First-principles data

A silicon interstitial (Si_i) in HP2-SiS2 (under the most favorable growth conditions for the defect) was studied in r²SCAN with HSE06 band edges, where its defect formation energy ΔHD,q (q = +4, EF = EV) equals -0.81 eV, its defect formation energy ΔHD,q (q = +3, EF = EV) equals -0.48 eV, its defect formation energy ΔHD,q (q = +2, EF = EV) equals -0.51 eV, its defect formation energy ΔHD,q (q = +1, EF = EV) equals 1.77 eV, its defect formation energy ΔHD,q (q = 0, EF = EV) equals 3.03 eV and its defect formation energy ΔHD,q (q = -1, EF = EV) equals 5.97 eV.

Au on Sm's site in Sm3Au3Bi4 [I-43d] (in the growth that favours it most) was studied in r²SCAN+rVV10 with HSE06 band edges (remark: further charges may be stable), where its defect formation energy ΔHD,q (q = 0, EF = EV) equals 2.39 eV, its defect formation energy ΔHD,q (q = -1, EF = EV) equals 2.40 eV, its defect formation energy ΔHD,q (q = -2, EF = EV) equals 2.44 eV and its defect formation energy ΔHD,q (q = -3, EF = EV) equals 4.01 eV.

Sb on Sm's site in Sr2SmSbO6 [P21/c] (in the growth that favours it most) was studied in r²SCAN with HSE06 band edges (remark: further charges may be stable), where its defect formation energy ΔHD,q (q = +2, EF = EV) equals -4.86 eV, its defect formation energy ΔHD,q (q = +1, EF = EV) equals -1.60 eV and its defect formation energy ΔHD,q (q = 0, EF = EV) equals 1.11 eV.

Within r²SCAN with HSE06 band edges, a fluorine atom occupying an oxygen lattice site (F_O) in Bi2Pt2O7 [No. 227] (8a site (0.12, 0.12, 0.12), in equilibrium with the host's decomposition products) (remark: further charges may be stable) is found to have a defect formation energy ΔHD,q (q = +1, EF = EV) of 0.03 eV.

Within r²SCAN with HSE06 band edges, a silicon atom occupying an aluminum lattice site (Si_Al) in monoclinic GaAlO3 [No. 12] (under the most favorable growth conditions for the defect) (remark: further charges may be stable) is found to have a defect formation energy ΔHD,q (q = +1, EF = EV) of -2.19 eV.

Interstitial H in GaSe [P-6m2] (in the growth that favours it most) was studied in r²SCAN+rVV10 with HSE06 band edges, where its defect formation energy ΔHD,q (q = +1, EF = EV) equals 1.19 eV, its defect formation energy ΔHD,q (q = 0, EF = EV) equals 2.26 eV and its defect formation energy ΔHD,q (q = -1, EF = EV) equals 2.68 eV.

A selenium vacancy defect (v_Se) in W2Se3S [No. 187] (at (0, 0, 0.19), Wyckoff 2g, synthesis conditions most conducive to this defect) was studied in r²SCAN+rVV10 with HSE06 band edges, where its defect formation energy ΔHD,q (q = 0, EF = EV) equals 2.06 eV, its defect formation energy ΔHD,q (q = -1, EF = EV) equals 3.25 eV and its defect formation energy ΔHD,q (q = -2, EF = EV) equals 4.40 eV.

Antisite molybdenum on the lanthanum sublattice (Mo_La) in La3Mo4O16F [No. 2] (2i site at (0.28, 0.66, 0.11), under the growth conditions most favorable for the defect) was studied in r²SCAN with HSE06 band edges, where its defect formation energy ΔHD,q (q = -3, EF = EV) equals 16.47 eV.

Within r²SCAN with HSE06 band edges, a lithium atom occupying a cadmium lattice site (Li_Cd) in Cu2CdGeTe2S2 [No. 5] (under the most favorable growth conditions for the defect) is found to have a defect formation energy ΔHD,q (q = 0, EF = EV) of 0.68 eV and a defect formation energy ΔHD,q (q = -1, EF = EV) of 0.72 eV.

Interstitial Mg in ilmenite-type MgGeO3 [R-3] (in the growth that favours it most) was studied in r²SCAN with HSE06 band edges, where its defect formation energy ΔHD,q (q = +2, EF = EV) equals -3.89 eV and its defect formation energy ΔHD,q (q = 0, EF = EV) equals 6.43 eV.

Substitutional arsenic (As_P) in black phosphorus (P) (under the most favorable growth conditions for the defect) was studied in r²SCAN+rVV10 with HSE06 band edges, where its defect formation energy ΔHD,q (q = 0, EF = EV) equals 0.10 eV.

Within r²SCAN with HSE06 band edges, a sodium atom occupying a calcium lattice site (Na_Ca) in β-Ca3N2 (under the most favorable growth conditions for the defect) is found to have a defect formation energy ΔHD,q (q = +2, EF = EV) of 1.33 eV, a defect formation energy ΔHD,q (q = 0, EF = EV) of 2.02 eV and a defect formation energy ΔHD,q (q = -1, EF = EV) of 2.47 eV.